{"compound": "amorphous SiO2 surface bearing 4.1 OH groups per nm²", "system": "H2 adsorbed on a full inhibitor layer of butanoic acid (bound by nPrCOOH + OH* → C4H7O2* + H2O; 3.4 per nm²), cell footprint 1.45 nm²", "method": "r2SCAN+rVV10", "remark": "one patch of a glass that a learned potential made; the slab has a lower form", "change in the cell's dipole moment on adsorption (positive if its positive end points outward) [e Å]": -0.02, "shift in the adsorption energy due to zero-point vibrations [eV]": 0.05, "entropy of adsorption in the harmonic approximation at 250 °C and 1 bar [J/(mol K)]": -72}
{"compound": "amorphous HfO2 slab terminated by 6.7 F per nm²", "system": "reaction F* + HfCl4 → Cl* + HfFCl3 at a full inhibitor layer of aniline (bound by aniline → aniline*; 3.3 per nm²), 1.19 nm² surface unit cell, gas-phase pressure of 10 Pa", "method": "transition-state theory on ωB97M-V//r2SCAN+rVV10", "remark": "not checked against measurements; from a constrained structure, not a true saddle; one patch of a glass that a learned potential made; the slab has a lower form; the top may be a constrained point on the way into the layer; with estimated vibrations", "decadic logarithm of the reverse reaction rate constant, k in s⁻¹, at 250 °C": 7.5, "log10 of the fraction of impinging molecules that react at 250 °C": -4.0}
{"compound": "bare Ru(0001)", "system": "bis(ethylcyclopentadienyl)ruthenium adsorbed on a full inhibitor layer of CF3C2H4SH (bound by CF3C2H4SH → C3H4SF3* + ½ H2; 5.7 per nm²), 1.57 nm² cell, gas at 10 Pa", "method": "transition-state theory on rev-vdW-DF2//r2SCAN+rVV10", "remark": "not checked against measurements; with estimated vibrations", "log₁₀ of the equilibrium fractional surface coverage of the undissociated molecule at 250 °C, reactions excluded": -10.7}
{"compound": "W(110) (clean surface)", "system": "reaction Si(OH)(OtBu)3 → Si(OH)(OtBu)2* + OtBu* (Si(OH)(OtBu)3 = tris(tert-butoxy)(hydroxy)silane) at a full inhibitor layer of aniline (bound by aniline → C6H6N* + ½ H2; 2.7 per nm²), cell footprint 1.48 nm²", "method": "r2SCAN+rVV10", "remark": "not checked against measurements; from a constrained structure, not a true saddle", "ETS relative to the separated reactants [eV]": 5.28, "Ea from the adsorbed state [eV]": 6.41, "shift of the transition-state energy by the inhibitor, inhibited less uninhibited surface, each at its best site [eV]": 7.15}
{"compound": "clean (100)-oriented TiN surface", "system": "reaction [C4H9S]* + ZrCp(NMe2)3 → NMe2* + [C4H9S]Zr(C5H5)(NMe2)2 (ZrCp(NMe2)3 = (cyclopentadienyl)tris(dimethylamido)zirconium) at a full inhibitor layer of butanethiol (bound by BuSH → C4H9S* + ½ H2; 5.6 per nm²), cell footprint 1.78 nm²", "method": "optB88-vdW//r2SCAN+rVV10", "remark": "not checked against measurements; a structure isn't fully relaxed; from a constrained structure, not a true saddle; the reference layer relaxed to a lower form", "ETS relative to the separated reactants [eV]": 7.01, "Ea from the adsorbed state [eV]": 7.77}
{"compound": "Cu(111) (clean surface)", "system": "reaction [C2H3O2]* + CoCp(CO)2 → [C2H3O2]Co(C5H5)(CO)* + CO (CoCp(CO)2 = dicarbonyl(cyclopentadienyl)cobalt) at a full inhibitor layer of acetic acid (bound by AcOH → C2H3O2* + ½ H2; 6.7 per nm²), cell footprint 1.48 nm²", "method": "r2SCAN+rVV10", "remark": "its electronic state is in doubt", "Bader charge of the reacting O atom at the transition state [e]": -1.23, "Bader charge of the reacting Co atom at the transition state [e]": 0.95, "Bader charge of the reacting C atom at the transition state [e]": 1.05}